DFT results

Within HSE06 + SOC, the interface of GaSb0.5As0.5 with Al0.875In0.125As on a (001) In0.14Ga0.86As substrate is found to have a conduction band step from the first layer to the second layer of 0.0365 eV, a valence band step from the second layer to the first layer of 1.07 eV, a theoretical bandgap of the first layer of 0.847 eV and a theoretical bandgap of the second layer of 1.95 eV.
Within r2SCAN+rVV10 with HSE06 band edges, P42/mnm MgF2(110) on P63/mmc LiNbO2(0001), fit 2 is found to have a valence band step from the substrate to the film of -8.48 eV and a conduction band step from the substrate to the film of -1.21 eV.
a PtS2/MoTe2 heterobilayer was studied in r2SCAN+rVV10 with HSE06 band edges, where its conduction band step from the bottom layer to the top layer equals -0.412 eV.
Within r2SCAN+rVV10, Cmcm CrB(111) on P6_3mc AlN(10-10) (remark: this method failed a lab check: work of separation) is found to have a work of separation of 2.15 J/m².
Fm-3m CaSe(100) on Fm-3m PbS(100), lattice match 2 was studied in r2SCAN+rVV10, where its work of separation equals 0.421 J/m², its shortest interatomic distance across the interface equals 3.06 Å and its interface dipole barrier equals -0.197 eV.
Fm-3m SrF2(110) on I4/mmm Bi2O2Se(103), lattice match 2 was studied in r2SCAN+rVV10, where its work of separation equals 0.693 J/m², its shortest interatomic distance across the interface equals 2.42 Å and its interface dipole barrier equals -1.12 eV.
Within r2SCAN+rVV10, Fm-3m TiC(100) on I2_13 Hg3S2Cl2(100) is found to have a shortest interatomic distance across the interface of 2.26 Å and an interface dipole barrier of -1.16 eV.
Within r2SCAN+rVV10 with HSE06 band edges, P63mc AlN(11-20) on Pnnm RuAs2(010) is found to have a valence band step from the substrate to the film of -1.85 eV and a conduction band step from the substrate to the film of 2.79 eV.